Computed values

compound & system & theory & remark & result \\
\hline
acetylacetone (enol) adsorbed on Si(111), with one OH on each top Si atom & coverage 0.87 per nm², intact & RPBE-D3//r2SCAN+rVV10 & not checked against measurements; an idealized termination & E$_{ads}$ (negative for stable adsorption) -0.69 eV \\
CO adsorbed on the Mo(110) surface precovered with 10.7 × 10^14 F atoms/cm² & 1.12 nm² cell & optB88-vdW//rev-vdW-DF2 & the same calculation in rev-vdW-DF2 missed its lab check on clean surfaces; the layer rearranges into a higher form than its reference, and a lower one may exist; the layer has a lower arrangement that the search missed & adsorption energy (negative values indicate binding) -1.50 eV; change in adsorption energy relative to the clean surface (positive = weaker binding) 0.41 eV \\
HCl adsorbed on Si-terminated Mo3Si(110) precovered with 8.9 Cl per nm² & 1.35 nm² cell & r2SCAN+rVV10//rev-vdW-DF2 & the same calculation in rev-vdW-DF2 missed its lab check on clean surfaces & adsorption energy (negative values indicate binding) -0.31 eV; change in adsorption energy relative to the clean surface (positive = weaker binding) 0.02 eV \\
SiHCl3 adsorbed on Si-terminated tetragonal WSi2(112) precovered with 4.8 CH3 per nm² & 1.24 nm² cell & rev-vdW-DF2 & this method missed its lab check on clean surfaces & adsorption energy (negative values indicate binding) -0.27 eV; change in adsorption energy relative to the clean surface (positive = weaker binding) 0.13 eV \\
AlCpI2 adsorbed on Al/Cu-terminated η2-CuAl(001) (axes b < c < a) & - & optB88-vdW//rev-vdW-DF2 & the same calculation in rev-vdW-DF2 missed its lab check; an adsorbate's ring lies on the surface, and has nearly left its metal & adsorption energy (negative values indicate binding) -2.85 eV; formation energy referenced to solid Al and gas-phase CH$_4$, HI and H$_2$ 0.83 eV \\
Ru(cod)(CO)3 adsorbed on Ru(0001) precovered with 1.3 cod per nm² & 1.59 nm² cell, cod: 1,5-cyclooctadiene & optB88-vdW//rev-vdW-DF2 & the same calculation in rev-vdW-DF2 missed its lab check on clean surfaces; an adsorbed state may be short-lived & adsorption energy (negative values indicate binding) -4.02 eV \\
Sn(NMe2)4 adsorbed on hydroxylated wurtzite ZnO(10-10), with 3.0 terminal OH, 3.0 bridging OH and 3.0 H2O per nm² & coverage 0.75 per nm², intact & rev-vdW-DF2//r2SCAN+rVV10 & not checked against measurements; at best metastable, as a reacted form is lower in r2SCAN+rVV10 & E$_{ads}$ (negative for stable adsorption) -0.96 eV \\
CF$_2$ on AlN(10-10) with each top-layer Al capped by one F and each top-layer N by one H & coverage 1.08 per nm², intact & rev-vdW-DF2//r2SCAN+rVV10 & not checked against measurements; at best metastable, as a reacted form is lower in r2SCAN+rVV10 & E$_{ads}$ (negative for stable adsorption) -0.35 eV \\
SiBr$_2$I$_2$ adsorbate on Mo$_5$Si$_3$(110), Si-terminated & - & r2SCAN+rVV10//rev-vdW-DF2 & the same calculation in rev-vdW-DF2 missed its lab check & adsorption energy (negative values indicate binding) -2.42 eV; formation energy with HBr(g), SiH$_4$(g), HI(g) and H$_2$(g) as reference species -5.35 eV \\
HNMe2 adsorbed on α-cristobalite SiO2(101) with 4.9 Si-H per nm² & coverage 0.61 per nm², intact & RPBE-D3//r2SCAN+rVV10 & not checked against measurements & E$_{ads}$ (negative for stable adsorption) -0.33 eV \\
CH$_3$CHCH$_2$ adsorbate on NiAl(100), Al-terminated & - & rev-vdW-DF2 & this method missed its lab check & adsorption energy (negative values indicate binding) -1.70 eV; ΔE$_{form}$ (ref. CH$_4$(g) and H$_2$(g)) 1.13 eV \\
SiF$_3$CH$_3$/Pt(111) adsorption system & - & optB88-vdW//rev-vdW-DF2 & the same calculation in rev-vdW-DF2 missed its lab check & adsorption energy (negative values indicate binding) -0.41 eV; formation energy with CH$_4$(g), SiH$_4$(g), HF(g) and H$_2$(g) as reference species -4.43 eV \\
acetylacetone (enol) adsorbed on hydroxylated MgO(111), with 13.1 bridging OH per nm² & coverage 1.09 per nm², intact & HSE06-D3//r2SCAN+rVV10 & not checked against measurements; at best metastable, as a reacted form is lower in r2SCAN+rVV10 & E$_{ads}$ (negative for stable adsorption) -0.71 eV \\
SiH4 adsorbed on Si-terminated PtSi(011) (axes b < a < c) precovered with 4.4 PF3 per nm² & 1.58 nm² cell & RPBE//rev-vdW-DF2 & the same calculation in rev-vdW-DF2 missed its lab check on clean surfaces; the layer rearranges into a lower form than its reference; the search may have missed a lower arrangement of the layer & adsorption energy (negative values indicate binding) 0.18 eV; change in adsorption energy relative to the clean surface (positive = weaker binding) 0.06 eV \\
MoO$_2$Cl$_2$ on GaN(10-10) with each top-layer Ga capped by one F and each top-layer N by one H & coverage 1.01 per nm², intact & ωB97M-V//r2SCAN+rVV10 & not checked against measurements; at best metastable, as a reacted form is lower in r2SCAN+rVV10 & E$_{ads}$ (negative for stable adsorption) -1.20 eV \\
atomic N adsorbed on GaAs(100)-(2×2), ending in As-S pairs & coverage 0.78 per nm² & rev-vdW-DF2//r2SCAN+rVV10 & not checked against measurements & E$_{ads}$ (negative for stable adsorption) -4.12 eV; adsorption energy relative to ½ N$_2$ 1.03 eV \\
SiMe2(NMe2)2 adsorbed on bare monoclinic HfO2(001) & coverage 0.95 per nm², intact & RPBE-D3//r2SCAN+rVV10 & not checked against measurements; the surface is metastable, as it has a lower form; a bond of the surface opens & E$_{ads}$ (negative for stable adsorption) -1.62 eV \\
NiCp(NO) adsorbed on Ni/Si-terminated NiSi(111) precovered with 7.8 Ni per nm² & 1.16 nm² cell & optB88-vdW//rev-vdW-DF2 & the same calculation in rev-vdW-DF2 missed its lab check on clean surfaces & adsorption energy (negative values indicate binding) -3.21 eV \\
cyclo-CH$_2$CH$_2$CH$_2$CH$_2$CHCH adsorption structure on RuAl(110) with Al/Ru surface termination & - & optB88-vdW//rev-vdW-DF2 & the same calculation in rev-vdW-DF2 missed its lab check & adsorption energy (negative values indicate binding) -1.25 eV; ΔE$_{form}$ (ref. CH$_4$(g) and H$_2$(g)) 3.96 eV \\
Ir(MeCp)(chd) adsorbed on Ir(211) precovered with 7.7 O per nm² & 1.82 nm² cell, chd: 1,3-cyclohexadiene & RPBE//rev-vdW-DF2 & the same calculation in rev-vdW-DF2 missed its lab check on clean surfaces; an adsorbate's ring lies on the surface, and has nearly left its metal; an adsorbed state may be short-lived & adsorption energy (negative values indicate binding) 1.04 eV \\
SiF2I2 adsorbed on Si-terminated ZrSi2(021) (axes c < a < b) & - & r2SCAN+rVV10//rev-vdW-DF2 & the same calculation in rev-vdW-DF2 missed its lab check; some starts fell apart, so it may be short-lived & adsorption energy (negative values indicate binding) -0.55 eV; formation energy with HF(g), SiH$_4$(g), HI(g) and H$_2$(g) as reference species -4.54 eV \\
Ta(NtBu)(NEt2)3 adsorbed on bare hexagonal La2O3(0001) & coverage 0.62 per nm², intact & r2SCAN+rVV10 & not checked against measurements & E$_{ads}$ (negative for stable adsorption) -1.90 eV \\
SiHCl$_3$ on tetragonal MoSi$_2$(112), Si-terminated, precovered with PF$_3$ (4.0 nm⁻²) & 1.24 nm² cell & r2SCAN+rVV10//rev-vdW-DF2 & the same calculation in rev-vdW-DF2 missed its lab check on clean surfaces; an adsorbed state may be short-lived; the layer has a lower arrangement that the search missed; the search may have missed a lower arrangement of the layer & adsorption energy (negative values indicate binding) -0.53 eV; change in adsorption energy relative to the clean surface (positive = weaker binding) -0.12 eV \\
atomic N on the Cl-terminated Ge(111) surface, with every outermost Ge atom capped by one Cl & coverage 0.80 per nm² & rev-vdW-DF2//r2SCAN+rVV10 & not checked against measurements; a bond of the surface opens & E$_{ads}$ (negative for stable adsorption) -3.25 eV; adsorption energy relative to ½ N$_2$ 1.91 eV \\
atomic I adsorbed on Si-terminated CoSi2(111) precovered with 1.3 iPr-amd per nm² & 1.49 nm² cell, iPr-amd: N,N'-diisopropylacetamidinate & optB88-vdW//rev-vdW-DF2 & the same calculation in rev-vdW-DF2 missed its lab check on clean surfaces & adsorption energy (negative values indicate binding) -2.55 eV \\